DFT results

low-density non-crystalline InGaZnO4 (mass density 5.24 g/cm³), O atom (of a hydroxyl; neighbours Zn at 1.97 Å (which has 4 O), In at 2.22 Å (5 O), In at 2.46 Å (3 O); H at 0.975 Å; 0.97 Å from the defect) at interstitial H (charge -1; as a hydroxyl; nearest metals Zn at 2.5 Å, In at 2.5 Å, In at 2.6 Å, Zn at 2.6 Å and In at 3.6 Å)
functional: r2SCAN ΔSCF
remark: a learned potential made the glass; metals trap two of the electrons, and in HSE06 such forms are almost never as stable as charge +1; includes a lasting rearrangement of the glass; without the cell's charged background, about 0.2 eV higher per unit of positive charge
E_B(O 1s) − ⟨E_B(O 1s, defect-free film)⟩: 1.08 eV